crystal; symmetry; case; method; result
Ag2SnSe2Te; No. 8; phosphorus at the tellurium position (PTe), site fraction 1/6; r2SCAN meta-GGA; "lattice parameter a 7.533 Å; lattice constant b 12.84 Å; c-axis length 7.208 Å; mean dopant–neighbour distance over the 4 closest atoms 2.483 Å; relative change in volume per atom -2.427 %"
1T-SiTe2; -; carbon at the silicon position (CSi), site fraction 1/9; rev-vdW-DF2; ΔE_sub 3.3 eV